Computed values

Q: What does r2SCAN on r2SCAN+rVV10 geometries give for a slab model of the orthorhombic Pca21 ZrO2 (001) surface (free-standing, 6 cation layers) (polar axis ∥ c, per 1×2 cell of 53 Å²: 2 OH⁻ on the positive face, 2 H⁺ on the negative face, 2 Dy-for-Zr substitutions, 1 O vacancy, with Dy in the surface cation layer at the negative end of the polarization) (remark: not checked against measurements)?
A: The solution energy (taking up bixbyite Dy2O3 and giving off monoclinic ZrO2) is -0.302 eV per Dy.